r2SCAN meta-GGA predicts that the (110) surface of LuYO3 (C2) (ending in O over YO and Y2O, from the bulk band edges) has an ionization potential of 4.97 eV. HSE06 hybrid DFT gives the gadolinium titanate(110) surface (C2/m, #12) (O termination above O and Gd, from the bulk band edges) an ionization potential of 7.80 eV. r2SCAN meta-GGA predicts that the ErBi₂O₄Cl(102) surface (P4/mmm, #123) (O termination above O and Bi, from the bulk band edges) (remark: 4f levels left out) has an ionization potential of 6.03 eV. HSE06 hybrid DFT gives the MgZnSi₂P₄(101) surface (I4̄, #82) (half a plane of P termination above Zn, from the bulk band edges) an ionization potential of 6.41 eV.